DFT results

Compound & Symmetry & Theory & Real part ε_1 of the complex permittivity for 633 nm light & ε_2 at 633 nm \\
\hline
Ti3Al & Pmmn, No. 59 & DFT-r2SCAN & 2.1 & 24 \\
Mg2ZrPt3 & P-3m1 & DFT-r2SCAN & -8.4 & 8.8 \\
SrPd6Ga4 & P-6m2, No. 187 & DFT-r2SCAN & -5.2 & 16 \\
VAgAu2 & P4/mmm & DFT-r2SCAN & -9.0 & 23 \\
Y5Rh4In & P4/mmm & DFT-r2SCAN & -2.4 & 11 \\
Ca2CuAu4Ge3 & P-4m2 & DFT-r2SCAN & -4.4 & 15 \\
LaNi2PN & Cmcm & DFT-r2SCAN & 0.72 & 12 \\
NaCl-type GdS & - & DFT-r2SCAN & -9.6 & 5.3 \\